Calculated properties

At the rev-vdW-DF2//r²SCAN+rVV10 level, the reaction Al* + 3 HCl(g) + N2H4(g) → Al vacancy holding 3 H + AlCl3(N2H4)(g) at a top Al atom (originally bonded to 3 O) on bare α-Al2O3(0001) (1.37 nm² cell) (remark: not checked against measurements) shows a total reaction energy per atom removed of -2.85 eV.